Calculations on tetragonal CdSiP2 (I-42d, No. 122) (pressure: 0.5 GPa) with GGA-PBEsol (remark: without LO-TO splitting) yield a highest Γ-point phonon frequency of 481 cm^-1.
Calculations on monoclinic InGaAl2Sb2As2 (Cm, No. 8) (uniaxial strain ε = +1.2% along [010]) with HSE06 hybrid DFT yield an average volume per atom of 27.4 Å³/atom.
Calculations on rhombohedral ordered In0.6Al0.4P (R3m, No. 160) with r2SCAN meta-GGA (remark: without LO-TO splitting) yield a highest Γ-point phonon frequency of 448 cm^-1.
Calculations on orthorhombic BaNi2Ge2 (Fmmm, No. 69) with GGA-PBEsol yield a unit-cell parameter a of 5.878 Å, a lattice parameter b of 5.869 Å, a c-axis lattice parameter of 11.27 Å, a mass per unit volume of 6.836 g cm⁻³, an average distance from each atom to its closest neighbor of 2.549 Å and an average bond length from Ni to its 4 closest atoms of 2.331 Å.